DFT results

CH₃C(CH₂)NC(CH₂)NC(CH₃)CH₃ adsorbed on η2-CuAl(001) terminated by Al and Cu (axes b < c < a) | r²SCAN+rVV10//rev-vdW-DF2 (remark: the same calculation in rev-vdW-DF2 missed its lab check) | E_f [CH₄(g)/NH₃(g)/H₂(g) reference] 7.67 eV